[rev-vdW-DF2] Ni(dmap)2 adsorbed on Al/Ni-terminated NiAl(110) precovered with 21.9 Ni per nm², 1.64 nm² cell, dmap: 1-dimethylamino-2-propoxide: shortest bond from adsorbate Ni to surface Ni = 2.52 Å, shortest O–Ni bond length between adsorbate and surface = 2.02 Å, max. C-C bond length (adsorbate) = 1.52 Å, Ni-O bond length of the adsorbed species = 1.97 Å, C-O bond length of the adsorbed species = 1.45 Å, Ni-N bond length of the adsorbed species = 2.30 Å